r2SCAN meta-GGA run on monoclinic As₄Hf₃Ni₇ (space group No. 12) finished: Re(ε) at 633 nm = 4.4, imaginary part of the dielectric function at 633 nm = 21
r2SCAN meta-GGA run on C15 Ir₂U finished: Re(ε) at 633 nm = -0.86, imaginary part of the dielectric function at 633 nm = 36
r2SCAN meta-GGA run on monoclinic Au₄Pd₃Ti₂ (space group No. 12) finished: Re(ε) at 633 nm = 11, imaginary part of the dielectric function at 633 nm = 27
r2SCAN meta-GGA run on Ba3AgGa2 (space group Cmmm) finished: Re(ε) at 633 nm = -7.6, imaginary part of the dielectric function at 633 nm = 11
r2SCAN+rVV10 run on monoclinic CuNb₄Se₈ (space group No. 12) finished: Re(ε) at 633 nm = 15, imaginary part of the dielectric function at 633 nm = 4.9
r2SCAN meta-GGA run on tetragonal FeIrTi₄ (space group No. 123) finished: Re(ε) at 633 nm = 6.0, imaginary part of the dielectric function at 633 nm = 34
r2SCAN meta-GGA run on B2 CdSr finished: Re(ε) at 633 nm = -6.1, imaginary part of the dielectric function at 633 nm = 12
r2SCAN meta-GGA run on hexagonal Nd₇Pt₃ (space group No. 186) finished: Re(ε) at 633 nm = -6.4, imaginary part of the dielectric function at 633 nm = 18
r2SCAN meta-GGA run on CaAuGe (space group Pnma) finished: Re(ε) at 633 nm = 7.8, imaginary part of the dielectric function at 633 nm = 14
r2SCAN meta-GGA run on tetragonal Au₅InY₄ (space group No. 123) finished: Re(ε) at 633 nm = -6.1, imaginary part of the dielectric function at 633 nm = 12
r2SCAN meta-GGA run on La4Ag2Au3 (space group C2/m) finished: Re(ε) at 633 nm = -9.5, imaginary part of the dielectric function at 633 nm = 14
r2SCAN+rVV10 run on Y2NiTe (space group R3m) finished: Re(ε) at 633 nm = 4.3, imaginary part of the dielectric function at 633 nm = 10
r2SCAN meta-GGA run on hexagonal AgDySn (space group No. 186) finished: Re(ε) at 633 nm = 13, imaginary part of the dielectric function at 633 nm = 34
r2SCAN meta-GGA run on monoclinic AgAuPt (space group No. 12) finished: Re(ε) at 633 nm = -6.6, imaginary part of the dielectric function at 633 nm = 20
r2SCAN meta-GGA run on hexagonal BHf₂In (space group No. 194) finished: Re(ε) at 633 nm = 2.6, imaginary part of the dielectric function at 633 nm = 11
r2SCAN meta-GGA run on tetragonal Ir₆ScZr (space group No. 123) finished: Re(ε) at 633 nm = -3.3, imaginary part of the dielectric function at 633 nm = 27
r2SCAN meta-GGA run on orthorhombic Hf₅In₄Rh₂ (space group No. 55) finished: Re(ε) at 633 nm = 2.7, imaginary part of the dielectric function at 633 nm = 26
r2SCAN meta-GGA run on Sc2GaSn3 (space group I41/amd) finished: Re(ε) at 633 nm = -4.6, imaginary part of the dielectric function at 633 nm = 22
r2SCAN meta-GGA run on cubic perovskite SrTaO3 (space group Pm-3m) finished: Re(ε) at 633 nm = -1.5, imaginary part of the dielectric function at 633 nm = 0.45
r2SCAN meta-GGA run on orthorhombic Al₄TaZn (space group No. 47) finished: Re(ε) at 633 nm = 9.0, imaginary part of the dielectric function at 633 nm = 35
r2SCAN meta-GGA run on orthorhombic Rh₆Sc₅Zn (space group No. 71) finished: Re(ε) at 633 nm = -5.6, imaginary part of the dielectric function at 633 nm = 13
r2SCAN meta-GGA run on monoclinic In₂La₃Pd₄ (space group No. 12) finished: Re(ε) at 633 nm = -4.3, imaginary part of the dielectric function at 633 nm = 14
r2SCAN meta-GGA run on tetragonal Fe₂Ge₂Mn₂TaV (space group No. 115) finished: Re(ε) at 633 nm = 2.1, imaginary part of the dielectric function at 633 nm = 27
r2SCAN meta-GGA run on Zr6TiGa2 (space group P-62m) finished: Re(ε) at 633 nm = -2.8, imaginary part of the dielectric function at 633 nm = 23